Computed values

Q: What does CCSD(T)//ωB97X-D3(BJ) give for the gas-phase dissociative ionization e⁻ + Mo(O)H → MoH⁺ + O + 2 e⁻ (remark: not checked against measurements; a large triples correction)?
A: The E_th (thermochemical, 0 K) is 13.63 eV.

Q: What does CCSD(T)//ωB97X-D3(BJ) give for the gas-phase dissociative ionization e⁻ + tmeda → (CH3)2NCHCH2N(CH3)2⁺ + H + 2 e⁻ (parent molecule: tetramethylethylenediamine)?
A: The E_th (thermochemical, 0 K) is 8.90 eV.

Q: What does r2SCAN-D4//ωB97X-D3(BJ) give for the appearance of Cl⁺ from gaseous GeCl2Br under electron impact (co-products: GeClBr + 2 e⁻) (remark: not checked against measurements)?
A: The E_th (thermochemical, 0 K) is 15.20 eV.

Q: What does PBE0-D3(BJ)//ωB97X-D3(BJ) give for the gas-phase dissociative ionization e⁻ + Se(NMe2) → Se + NMe2⁺ + 2 e⁻ (remark: not checked against measurements; a ground state's spin is unsure; the ion is taken intact, though it has a lower isomer)?
A: The E_th (thermochemical, 0 K) is 11.20 eV.

Task: estimate the CCSD(T)//ωB97X-D3(BJ) result for the gas-phase dissociative electron attachment e⁻ + Me-amd → CH3NC(CH3)NCH2 + H⁻ (parent molecule: the neutral radical of the N,N'-dimethylacetamidinato ligand) (remark: not checked against measurements).
Answer: E_th (thermochemical, 0 K) 0.95 eV

Q: What does ωB97M-V//ωB97X-D3(BJ) give for the gas-phase ion-pair formation e⁻ + TiCl4(NCMe) → TiCl4⁻ + MeCN⁺ + e⁻ (NCMe: acetonitrile) (remark: not checked against measurements)?
A: The E_th (thermochemical, 0 K) is 9.13 eV.

Q: What does ωB97M-V//ωB97X-D3(BJ) give for the gas-phase dissociative electron attachment e⁻ + C2H3F → CH2=CF + H⁻ (parent molecule: fluoroethylene) (remark: not checked against measurements)?
A: The E_th (thermochemical, 0 K) is 4.04 eV.

Q: What does CCSD(T)//ωB97X-D3(BJ) give for the appearance of I⁺ from gaseous SnCl3I under electron impact (co-products: SnCl3 + 2 e⁻) (remark: not checked against measurements)?
A: The E_th (thermochemical, 0 K) is 12.69 eV.

Q: What does ωB97M-V//ωB97X-D3(BJ) give for the gas-phase dissociative ionization e⁻ + SiHCl2I → SiCl2I⁺ + H + 2 e⁻ (remark: not checked against measurements)?
A: The E_th (thermochemical, 0 K) is 11.32 eV.

Task: estimate the r2SCAN-D4//ωB97X-D3(BJ) result for the gas-phase dissociative electron attachment e⁻ + TiEtCl → TiCl⁻ + C2H5 (remark: not checked against measurements).
Answer: E_th (thermochemical, 0 K) 1.54 eV

Task: estimate the PBE0-D3(BJ)//ωB97X-D3(BJ) result for the gas-phase dissociative electron attachment e⁻ + YCp2 → YCp + Cp⁻ (remark: not checked against measurements; a ground state's spin is unsure).
Answer: E_th (thermochemical, 0 K) 2.55 eV

Task: estimate the ωB97M-V//ωB97X-D3(BJ) result for dissociative electron attachment to gas-phase SiHClBr2 yielding Br⁻ and SiHClBr (remark: not checked against measurements).
Answer: E_th (thermochemical, 0 K) 0.68 eV

Task: estimate the PBE0-D3(BJ)//ωB97X-D3(BJ) result for the gas-phase dissociative electron attachment e⁻ + AlMe2(NMe2) → AlMe(NMe2) + CH3⁻ (remark: not checked against measurements).
Answer: E_th (thermochemical, 0 K) 3.49 eV

Q: What does B2GP-PLYP-D3(BJ)//ωB97X-D3(BJ) give for the gas-phase dissociative electron attachment e⁻ + SiHEt3 → SiHEt2 + C2H5⁻ (remark: not checked against measurements)?
A: The E_th (thermochemical, 0 K) is 3.97 eV.

Task: estimate the PBE0-D3(BJ)//ωB97X-D3(BJ) result for the gas-phase dissociative ionization e⁻ + Rh(acac)3 → Rh(acac)2⁺ + acac + 2 e⁻ (acac: acetylacetonato) (remark: not checked against measurements; a ground state's spin is unsure).
Answer: E_th (thermochemical, 0 K) 10.20 eV

Q: What does r2SCAN-D4//ωB97X-D3(BJ) give for the electron-induced heterolytic cleavage SnCl2(OH2) → SnCl(OH2)⁺ + Cl⁻ in the gas phase (remark: not checked against measurements)?
A: The E_th (thermochemical, 0 K) is 7.00 eV.

Task: estimate the CCSD(T)//ωB97X-D3(BJ) result for dissociative electron ionisation of an isolated SnF2Br molecule into SnF2⁺, atomic bromine and 2 outgoing electrons (remark: not checked against measurements).
Answer: E_th (thermochemical, 0 K) 12.15 eV

Q: What does ωB97M-V//ωB97X-D3(BJ) give for the appearance of H⁺ from gaseous ZnH(CF3) under electron impact (co-products: Zn(CF3) + 2 e⁻) (remark: not checked against measurements)?
A: The E_th (thermochemical, 0 K) is 16.83 eV.

Task: estimate the r2SCAN-D4//ωB97X-D3(BJ) result for the gas-phase dissociative ionization e⁻ + SiMe(OH)2 → SiMe(OH) + OH⁺ + 2 e⁻ (remark: not checked against measurements).
Answer: E_th (thermochemical, 0 K) 17.10 eV

Q: What does B2GP-PLYP-D3(BJ)//ωB97X-D3(BJ) give for the gas-phase dissociative ionization e⁻ + Ge(SMe)4 → Ge(SMe)3⁺ + SMe + 2 e⁻ (remark: not checked against measurements)?
A: The E_th (thermochemical, 0 K) is 9.33 eV.

Task: estimate the PBE0-D3(BJ)//ωB97X-D3(BJ) result for the gas-phase dissociative ionization e⁻ + InMe2(NMe3) → InMe2 + NMe3⁺ + 2 e⁻ (remark: not checked against measurements).
Answer: E_th (thermochemical, 0 K) 8.20 eV

Task: estimate the ωB97M-V//ωB97X-D3(BJ) result for dissociative electron attachment to gas-phase RhH(PF3)4 yielding Rh(PF3)4⁻ + H (remark: not checked against measurements).
Answer: E_th (thermochemical, 0 K) -0.64 eV

Task: estimate the CCSD(T)//ωB97X-D3(BJ) result for the gas-phase dissociative ionization e⁻ + ReO2Me → Re(O)Me + O⁺ + 2 e⁻ (remark: not checked against measurements; some of this molecule's thresholds have a large triples correction).
Answer: E_th (thermochemical, 0 K) 20.40 eV

Task: estimate the B2GP-PLYP-D3(BJ)//ωB97X-D3(BJ) result for the gas-phase dissociative ionization e⁻ + SiH2I2 → SiH2I + I⁺ + 2 e⁻ (remark: not checked against measurements).
Answer: E_th (thermochemical, 0 K) 13.31 eV

Task: estimate the B2GP-PLYP-D3(BJ)//ωB97X-D3(BJ) result for the gas-phase dissociative ionization e⁻ + InMe(OSiH3) → In(OSiH3) + CH3⁺ + 2 e⁻ (remark: not checked against measurements).
Answer: E_th (thermochemical, 0 K) 10.22 eV

Q: What does B2GP-PLYP-D3(BJ)//ωB97X-D3(BJ) give for the gas-phase dissociative ionization e⁻ + Si(OH)2(OEt) → Si(OH)(OEt)⁺ + OH + 2 e⁻ (remark: not checked against measurements)?
A: The E_th (thermochemical, 0 K) is 11.95 eV.

Q: What does B2GP-PLYP-D3(BJ)//ωB97X-D3(BJ) give for the gas-phase ion-pair formation e⁻ + Nb(NH2)4 → Nb(NH2)3⁺ + NH2⁻ + e⁻ (remark: not checked against measurements)?
A: The E_th (thermochemical, 0 K) is 9.03 eV.

Q: What does CCSD(T)//ωB97X-D3(BJ) give for the gas-phase dissociative ionization e⁻ + AlMe(NEtMe) → AlMe + NEtMe⁺ (rearranged) + 2 e⁻ (remark: not checked against measurements)?
A: The E_th (thermochemical, 0 K) is 7.59 eV.

Q: What does CCSD(T)//ωB97X-D3(BJ) give for the gas-phase dissociative electron attachment e⁻ + AlMe3(PH3) → AlMe3⁻ + PH3 (remark: not checked against measurements)?
A: The E_th (thermochemical, 0 K) is 0.44 eV.

Task: estimate the PBE0-D3(BJ)//ωB97X-D3(BJ) result for the gas-phase dissociative ionization e⁻ + FeH(CO)2 → Fe(CO)2⁺ + H + 2 e⁻ (remark: not checked against measurements; a ground state's spin is unsure).
Answer: E_th (thermochemical, 0 K) 8.80 eV

Q: What does ωB97M-V//ωB97X-D3(BJ) give for the gas-phase ion-pair formation e⁻ + Ti(SiH3)(OMe)3 → Ti(SiH3)(OMe)2⁺ (rearranged) + OCH3⁻ + e⁻ (remark: not checked against measurements; a ground state's spin is unsure)?
A: The E_th (thermochemical, 0 K) is 9.36 eV.

Q: What does B2GP-PLYP-D3(BJ)//ωB97X-D3(BJ) give for the electron-induced heterolytic cleavage SeO(OH) → Se(OH)⁺ + O⁻ in the gas phase (remark: not checked against measurements)?
A: The E_th (thermochemical, 0 K) is 11.77 eV.